Computed values

LDA predicts that Cs₈Rb₂KNaAs₄ (Imm2, No. 44) (remark: doubtful: it includes the strain energy of another functional's geometry) has a mixing energy relative to Cs₄RbKAs₂ and Cs₄RbNaAs₂ in the P-6m2 structure of -0.530 meV/atom.
PBEsol+SOC predicts that PuZnPd (Imma, No. 74) has a density of electronic states g(E) within roughly 0.4 eV on either side of the Fermi level of 1.827 states/eV per atom, a highest spin moment of any atom of 4.887 μ_B and a maximum on-site orbital magnetic moment (absolute value) of 2.279 μ_B.
SOGGA predicts that Hf substituting for Ti in β-Ti3Au (Pm-3n) (1 in 24) has a density of electronic states g(E) within roughly 0.4 eV on either side of the Fermi level of 1.119 states/eV per atom.
vdW-DF-cx predicts that a neutral Sn vacancy (site 1 of 3) in Rh₆BSn₄ (P6₃/mmc, No. 194) (44-atom supercell, referenced to the pure elements) (remark: doubtful: it includes the strain energy of another functional's geometry) has a formation enthalpy of 3.70 eV.
PET-OMat-S (machine-learned potential) gives Ni₈Zn₅HgGe₂ (Cmmm, No. 65) a ΘD (elastic) of 256.6 K.
HSE06 gives the (110) surface of TiPt2Al (P4/mmm) (4.0 Å film) a calculated band-gap energy of 0.00 eV.
r2SCAN gives Sb at the Ru position in NbRu₂Al (Fm-3m, No. 225) (6.25% Sb doping) a density of electronic states g(E) within roughly 0.4 eV on either side of the Fermi level of 0.440 states/eV per atom.
r2SCAN predicts that the (100) surface plane of AgCuF₃ (Pnma, No. 62) (t_film = 11.1 Å) (remark: doubtful) has a magnetization M of 0.20 μ_B/atom.
HSE06 gives a neutral S antisite on the Se site (next to 3 Cd and 1 Pb) in Pb₃Cd₃S₄Se₂ (Cm, No. 8) (36 atoms per supercell) a calculated largest spacing between adjacent energy levels near the Fermi level of 1.766 eV and a calculated energy of the lowest unoccupied state relative to the highest occupied state of 1.766 eV.
DD-r2SCANH gives BeZnTe₂ (Pmn2₁, No. 31) a calculated largest spacing between adjacent energy levels near the Fermi level of 2.961 eV and a calculated energy of the lowest unoccupied state relative to the highest occupied state of 2.961 eV.
LDA gives InS (indium(II) sulfide) (I4/mcm, No. 140) a ΔHf of -0.50 eV per atom. In experiments on InS (Pnnm), the formation enthalpy is -138.1 kJ/mol (298.15 K).
HSEsol predicts that the (100) surface plane of InSnBi (I4mm, No. 107) (t_film = 9.0 Å) (remark: doubtful) has a density of electronic states g(E) within roughly 0.2 eV on either side of the Fermi level of 0.449 states/eV per atom.
optPBE-vdW predicts that Ta2Nb5V5 (P2/m) has a ΔHf of 0.07 eV per atom.
r2SCAN gives the (11-20) surface plane of RbTlS (P3m1, No. 156) (t_film = 4.3 Å) an E_surf of 0.23 J/m^2.
r2SCAN predicts that the (100) surface plane of Fe₃Co (P4/nmm, No. 129) (t_film = 5.6 Å) has a density of electronic states g(E) within roughly 0.2 eV on either side of the Fermi level of 0.649 states/eV per atom, an electron spin polarization in an energy window around EF of -55.64 % and a highest spin moment of any atom of 3.212 μ_B.
r2SCAN gives Cl at the S position (site 1 of 4) in RbSbS₂ (P-1, No. 2) (site fraction 1/16) a net spin magnetisation per cell of 1 μ_B and a highest spin moment of any atom of 0.260 μ_B.